Simulation summary

| compound | space group | case | theory | calculated band gap Eg [eV] |
|---|---|---|---|---|
| WNbCN | P4/mmm | - | DFT-PBE | 0.0 |
| NaMgAs | P4/nmm | -0.75% biaxial strain in the (001) plane | PBE0 | 2.5 |